DFT results

RbKAg₂Po₂ [No. 164]
functional: r2SCAN+rVV10
ΔE_hull: 2 meV atom⁻¹
E_coh: 2.76 eV per atom
mass density: 6.15 g/cm³
DFT+SOC formation energy: -0.531 eV per atom

intermetallic CaMnAl₁₁ [No. 12]
functional: DFT-r2SCAN
ρλ product along the least favorable axis: 30.0 ×10⁻¹⁶ Ω m²